| crystal | space group | case | theory | remark | γ_surf [J m⁻²] |
|---|---|---|---|---|---|
| Cu2La4O (101) surface | I4/mmm | - | r²SCAN | - | 0.87 |
| RhSrP (110) surface | P213 | - | r²SCAN | - | 1.12 |
| AuPd3Mg2 (110) surface | P4/mmm | - | r²SCAN | - | 1.15 |
| Rh2Ba8H (201) surface | C2/m | - | r2SCAN+rVV10 | - | 0.36 |
| Y5BS4 (001) surface | I4/m | - | r²SCAN | - | 0.77 |
| kappa-CoMo4Hf9 (10-10) surface | - | spin-unpolarized | r²SCAN | - | 2.28 |
| WY3O7 (110) surface | C2221 | - | r²SCAN | - | 1.13 |
| BiLa4Te7 (001) surface | P-4m2 | - | r2SCAN+rVV10 | - | 0.52 |
| IrMoTi2 (110) surface | Fm-3m | - | r²SCAN | - | 2.64 |
| A15 AuZr3 (100) surface | - | - | r2SCAN+rVV10 | - | 2.11 |
| Mo3W2Nb4 (01-12) surface | P-3m1 | - | r²SCAN | - | 3.02 |
| Al4GaFe7 (11-2) surface | Cm | - | r²SCAN | - | 1.97 |
| VMn2Ge3 | Cmmm | (001) surface | r²SCAN | - | 1.33 |
| CoAl6Ge2 | P-62m | (10-11) surface, no spin | r2SCAN+rVV10 | - | 1.20 |
| MoCa3O6 (11-20) surface | R-3 | - | r²SCAN | may be polar | 1.81 |
| V8N (110) surface | P42/mnm | - | r²SCAN | - | 2.69 |
| Zr5N2 | C2/c | (301) surface | r²SCAN | - | 2.13 |
| BaSiTeO6 (2-1-12) surface | P312 | - | r²SCAN | - | 0.85 |
| SnAg3Te3 (100) surface | P21/c | - | r2SCAN+rVV10 | - | 0.21 |
| AlSc3N2 (10-10) surface | P63/mmc | - | PBEsol | - | 1.45 |
| NbRuB | Pmma | (100) surface | r²SCAN | - | 3.00 |
| CdSm2Sb4 (112) surface | P-4m2 | - | r²SCAN | - | 0.67 |
| CdTlLiSe3 (31-1) surface | Cm | - | r2SCAN+rVV10 | - | 0.52 |
| half-Heusler RuTaSb (111) surface | - | - | r²SCAN | may be polar | 2.09 |
| Ga2Al4O8(O2) | Pnnm | (210) surface | r²SCAN | perhaps lowered by a distortion | 1.33 |
| In2Zn5Te8 (10-1) surface | C2 | - | r2SCAN+rVV10 | - | 0.48 |
| ZnCoLa3 (10-1) surface | P21/m | - | r²SCAN | - | 0.76 |
| ZnMgSi2P4 (100) surface | I-4 | - | r²SCAN | - | 1.07 |
| Mg5Y3 (100) surface | Cmmm | - | r²SCAN | - | 0.99 |
| Li2Pd3Au7 | Fmmm | (013) surface | r2SCAN+rVV10 | - | 1.27 |